Simulation summary

Calculations on Ru2AlSi (Fm-3m) with r2SCAN yield a formation enthalpy of -0.8 eV per atom.
Calculations on B3AsO6 (P212121, No. 19) with HSE06 yield a theoretical VBM–CBM gap of 6.7 eV.
With r2SCAN+rVV10, we obtain for TiRuTe (110) (F-43m, No. 216) an IP of 4.2 eV.
With r2SCAN, against HSE06's band edges, we obtain for a K_i center in lutetium aluminum garnet (Lu3Al5O12) a depth of the donor charge transition level from the CBM of 0.85 eV and a deepest defect energy level (above the VBM or below the CBM, whichever is closer) of 0.85 eV.